Computed values

formula  symmetry  case  functional  remark  result
clean CoSi₂(111) surface with Si–Co–Si trilayer termination  -  surface Si atom (bonded to 3 Co, and to N of the adsorbate; level with the adsorbate-free surface's top heavy atom) beside intact adsorbed NMe3, adsorption density 0.91 nm⁻²  r²SCAN on r²SCAN+rVV10 geometries  -  ground-state Bader charge of Si 0.83 e; QTAIM charge of Si in the presence of the core hole, including the hole's charge -0.02 e
LiNbO₃ (lithium metaniobate)  R3c, no. 161  structure type LiNbO₃, compressive load ∥ [101̄0], other σ_ij = 0  DFT (r2SCAN)  past the peak, where the crystal may have given way; past the first instability in r2SCAN  length of the most stretched Li–O bond at 22.5% compressive strain 2.449 Å
amorphous phase of In-Ga-Zn-O with 1:1:2 cation stoichiometry  -  Zn atom (bonded to 5 O; 2.64 Å from the defect) at interstitial H (charge +1; as a hydroxyl; nearest metals Zn at 2.4 Å, Zn at 2.6 Å, Zn at 2.9 Å, In at 2.9 Å and In at 3.4 Å)  DFT (r2SCAN)  such values missed their lab check; a learned potential made the glass  ⁶⁷Zn quadrupole coupling constant (C_Q) 21.1 MHz; quadrupolar asymmetry parameter η_Q 0.26
amorphous SiO2 with 4.1 Si-CH3 per nm²  -  C atom (in a molecule with no bond to the surface; bonded to 3 H and O; one of 3 alike) of intact adsorbed SiPh(OMe)3, coverage 0.69 per nm²  HSE06 ΔSCF on r²SCAN+rVV10 geometries  not checked against measurements; one small patch, and a learned potential made the glass  core-level C 1s binding-energy shift (relative to C bonded to 3 H and O in gaseous SiPh(OMe)3) -0.62 eV
InGaZnO₄ in a low-density amorphous state at 5.24 g/cm³  -  O atom (bonded to 3 In and 1 Zn; 3.88 Å from the defect) at interstitial H (charge +1; as a hydroxyl; nearest metals Ga at 2.4 Å, In at 2.6 Å, Zn at 3.2 Å, Zn at 3.4 Å and Ga at 3.8 Å)  DFT (r2SCAN)  not checked against measurements; a learned potential made the glass; the structure isn't a minimum in HSE06; without the cell's charged background, about 0.2 eV higher per unit of positive charge; with the core hole its sign may differ  O 1s binding energy shift in the initial-state approximation, relative to the O mean in the pristine film 0.30 eV; O 1s BE shift (initial state only, same atom, defective minus pristine) 0.36 eV
otherwise H-passivated Si(001)-(2×1) surface  -  band of the twist of SiH2 bonded to C and Ge (mixed with the rock of CH3 bonded to Si; one mode per cell) at the reacting site after the step SiH3CH3(g) → SiH2CH3* + H* (at the two atoms of one dimer (bare Ge and bare Ge)), cell area 2.4 nm²  r²SCAN+rVV10  the product may have lower forms  relative weight of the specified vibration in the band 70 %
hexagonal gallium mononitride  -  complex of substitutional fluorine on the nitrogen site and substitutional fluorine on the nitrogen site (F_N–F_N), lowest-energy configuration for each charge state  DD-r²SCAN  not checked against measurements  relaxation volume of the defect with charge 0 8.8 Å³; dE_f/dε for biaxial strain in the (001) plane, tension positive, q = 0 -217 meV/%; strain sensitivity of the defect formation energy under [100] uniaxial tensile stress, signed minimum over orientations (q = 0) -132 meV/%; maximum ∂E_form/∂ε over orientations, uniaxial tension along [100] with lateral relaxation, charge state 0 -7 meV/%
bare Ru(0001)  -  ordered monolayer of the thiol C8H18S (R-SH → RS* + ½ H2, R = octyl)  r²SCAN+rVV10 on rev-vdW-DF2 geometries  this kind of calculation missed its lab check  most stable coverage by energy per molecule (among 3.97, 4.54 and 5.29) 3.97 molecules/nm²
the aqueous cleavage of the Si-Si bond of SiH2(OH)-SiH2SiH3 (a cluster model of silicon) by OH⁻  -  3 further explicit waters, etchant at 1 mol/L, associative path  ωB97M-V/SMD//B3LYP-D4  this method missed its lab check  free energy of activation ΔG_act (25 °C, max. rise from reactants or any prior minimum) 47.2 kJ/mol; log10 k (Eyring, per bond, k in s⁻¹, 25 °C, 1 M etchant) 4.5; decimal logarithm of the second-order Eyring rate coefficient per bond in dm³ mol⁻¹ s⁻¹ at 25 °C and infinite dilution 7.3
tetragonal (P42/nmc) Hf0.75Zr0.25O2 with uncompensated vacancies on 4.69% of the O sites  -  stress-free, one quasi-random Hf24Zr8O61 cell  r²SCAN+rVV10  -  effective coordination number of Hf 6.5; mean bond length around Hf 2.138 Å; effective coordination number of Zr 5.9; mean bond length around Zr 2.157 Å; effective coordination number of O 3.3; mean bond length around O 2.142 Å
decomposition of surface-bound SiH₂CH₃ to surface-bound SiHCH₃ and hydrogen adatom on Mo(110)  -  -  RPBE//rev-vdW-DF2  not checked against measurements  surface reaction energy ΔE, each adsorbate in its own cell -0.37 eV
m-hafnium(IV) oxide  -  substitutional yttrium on the hafnium site (Y_Hf), charge 0, spin 1/2, about C1 symmetry, nucleus: Hf with 7 O at 2.05 to 2.25 Å, 3.52 Å from the atom with the most spin  DD-PBE0 on HSE06 geometries  a lower, rearranged state exists  spin-up minus spin-down electron count in the atom's Voronoi cell -0.002 electrons
hydrolytic cleavage of Si–H by liquid water in the SiH(GeH₃)F–H cluster representing SiGe  -  pure water, 3 explicit water molecules added, via the associative pathway  LC-ωPBE-D3(BJ)/SMD//B3LYP-D4  this method missed its lab check  free energy of activation ΔG_act (25 °C, max. rise from reactants or any prior minimum) 74.3 kJ/mol; decadic logarithm of the Eyring–Polanyi rate per bond in s⁻¹ at 25 °C in neat water -0.2
bare TiN(100)  -  bis(ethylbenzene)molybdenum adsorbed on a full inhibitor layer of trimethoxy(propyl)silane (bound by Si(nPr)(OMe)3 → SiC5H13O2* + CH3O*; 1.7 per nm²), less one molecule per cell,, 1.78 nm² cell  r²SCAN+rVV10  its electronic state is in doubt  shortest H–Ti distance between the molecule and the surface (H in the molecule, Ti in the surface) 3.10 Å; height of the precursor Mo atom above the topmost heavy atom of the undisturbed layer 1.1 Å; sum of the Bader net atomic charges over the adsorbed molecule -0.01 e
polar orthorhombic (Pca21) ZrO2 with Sb on 6.25% of the cation sites and compensating vacancies on 1.56% of the O sites  -  stress-free, one quasi-random Zr30Sb2O63 cell  r²SCAN+rVV10  not checked against measurements  a-axis lattice parameter 5.298 Å; b 5.069 Å; c-axis lattice constant 5.099 Å
perovskite BaTiO3 with 1 Zr for Ti in 8 formula units  -  stress-free, space group R3m, pseudocubic axes a ≤ b ≤ c  DFT-PBEsol  not checked against measurements; includes local shifts around the defects  average polar displacement of Ti along a 0.106 Å; site-averaged Ti polar displacement δ_b 0.106 Å; mean polar off-centring of titanium along the c axis 0.106 Å
amorphous oxide of Ga and Zn in the atomic ratio 1:1  -  O atom (neighbours Ga at 1.84 Å (which has 4 O), Ga at 1.87 Å (4 O), Zn at 1.98 Å (3 O); 3.26 Å from the defect) at an O vacancy (charge +1; the missing O was bonded to 1 Ga and 2 Zn; nearest metals Zn at 1.6 Å, Zn at 2.0 Å, Ga at 2.8 Å, Ga at 3.2 Å and Ga at 3.4 Å)  LAK on r²SCAN geometries  not checked against measurements; a learned potential made the glass; this form is never the stable one in HSE06  ¹⁷O a_iso -41.2 MHz; principal ¹⁷O hyperfine coupling constant of smallest magnitude -33.7 MHz; principal ¹⁷O hyperfine coupling constant of intermediate magnitude -34.1 MHz; oxygen-17 principal hyperfine parameter A of largest magnitude -55.9 MHz